[r2SCAN+rVV10] a free-standing (101) film of 6 cation layers cut from tetragonal (P42/nmc) HfO2, indexed on a 3.6 × 3.6 × 5.2 Å cell, with 2 H2O taken up on each face per 45 Å² cell (remark: not checked against measurements): tensile (+) or compressive (−) surface stress along the cell's 7.13 Å axis = -0.41 N/m, surface stress f_⊥ (perpendicular to the 7.13 Å cell edge, positive for tension) = -0.85 N/m, absolute shear surface stress along the 7.13 Å lattice vector = 0.93 N/m